La₄PdAg₃ [P4/mmm]
functional: r2SCAN
formation energy: -0.39 eV/atom